Ir(111), with a quarter layer of O in fcc hollows (2×2), surface Ir atom (bonded to 9 Ir, and to Cl of the adsorbate; 1.2 Å below the adsorbate-free surface's top heavy atom) beside reacted HCl (split into Cl (on Ir) and H (on Ir)), coverage 0.98 per nm² by r2SCAN on r2SCAN+rVV10 geometries (remark: other products may be lower) -> Bader charge of Ir (ground state) 0.14 e, Bader charge of Ir (with the core hole, counting its charge) -0.04 e